zircon-type LuVO4 (I41/amd), Er_{V} defect, 1 in 6 | PBEsol | lattice parameter a: 7.002 Å | c: 6.271 Å | average nearest-neighbor distance at the 4-coordinate dopant site: 2.013 Å | ΔV/V (per-atom volumes): 1.387 %